Computed values

Within PBEsol ΔSCF on r²SCAN+rVV10 geometries, a C atom (in C4H10N; bonded to 2 H, N and C; one of 2 alike) of reacted SiH2(NEt2)2 (split into C4H12NSi (on O) and C4H10N (on Si)) on dehydrated amorphous SiO₂ with strained, exposed Si sites and 1.4 free OH/nm² (coverage 0.69 per nm²) (remark: its lab check passed, but had no case like this; one small patch, and a learned potential made the glass; the surface is metastable, as it has a lower form; other products may be lower) is found to have a BE(C 1s) relative to E_vac of the surface prior to adsorption (single-line experimental calibration) of 291.20 eV.